the reaction Mo(PF3)6* → Mo(PF3)5* + PF3* on Mo(110) precovered with 4.6 H per nm² (1.75 nm² cell) was studied in rev-vdW-DF2 (remark: this method missed its lab check on clean surfaces' barriers; only an estimate, as no saddle converged; it binds differently on the clean surface; the clean surface's value is doubtful), where its ΔETS relative to the clean surface (gas-phase reference for both) equals -1.00 eV.
Within RPBE//rev-vdW-DF2, the elementary step CCHCH2CCCHCHC* → CCH2CHC* + CCHCHC* on Rh(211) at an O precoverage of 5.6 nm⁻² (surface cell area 1.07 nm²) (remark: the barrier may be too high, as the path starts above the reactants' lowest state; the saddle has no imaginary mode on a rigid slab; the surface itself rearranges; the layer rearranges into a higher form than its reference, and a lower one may exist; the search may have missed a lower arrangement of the layer) is found to have a ΔETS relative to the clean surface (gas-phase reference for both) of 1.35 eV.
Within optB88-vdW//rev-vdW-DF2, H2_ads → 2 H_ads on Ir(111) (PF3 precoverage = 2.9 nm⁻²) (surface cell area 1.03 nm²) (remark: the same calculation in rev-vdW-DF2 missed its lab check on clean surfaces' barriers; a stray imaginary mode, so a lower structure may lie near; the saddle is mainly another motion than the bond's breaking; the clean surface's value is doubtful) is found to have a ΔETS relative to the clean surface (gas-phase reference for both) of 0.01 eV.
(CH3)2NNH2* dissociation to CH3N(CH2)NH2* + H* on NH/Ru(0001) with 9.8 NH species/nm² (surface cell area 1.02 nm²) was studied in optB88-vdW//rev-vdW-DF2 (remark: the same calculation in rev-vdW-DF2 missed its lab check on clean surfaces' barriers; the layer rearranges into a higher form than its reference, and a lower one may exist; it binds differently on the clean surface), where its ΔETS relative to the clean surface (gas-phase reference for both) equals 1.56 eV.